Simulation summary

Rh(CH2CHCH2)3 on H-precovered Rh(111) (5.1 H/nm²), in-plane cell area 1.57 nm² by r2SCAN+rVV10//rev-vdW-DF2 (remark: the same calculation in rev-vdW-DF2 missed its lab check on clean surfaces; it may split as it lands; the slab's lower magnetic state isn't used) => ΔE_ads relative to the clean surface (positive = weaker adsorption) -0.01 eV